Within r2SCAN+rVV10, the band of the Hf-O stretch of OH bonded to Hf (mixed with the bend of OH bonded to Hf; the 3rd highest in wavenumber of 3 such; 2 modes per cell) at the reacting site before the step Hf-O-H* + InMe3 → Hf-O-InMe2* + CH4 (earlier: HfCl4 binds at O-H and loses Cl as HCl, then H2O replaces the grafted group's Cl with OH, releasing HCl (three times)) on low-cristobalite SiO₂(101) (single-silanol coverage: 4.9 nm⁻²) (computational cell 1.6 nm² in area) (remark: such values missed their lab check in r2SCAN+rVV10) is found to have a lowest harmonic frequency in the band of 536 1/cm, a maximum harmonic wavenumber among the band's modes of 552 1/cm, a harmonic infrared absorption frequency for surface-normal polarisation of 538 1/cm and an IR frequency in the harmonic approximation, with the E-field along the surface of 546 1/cm.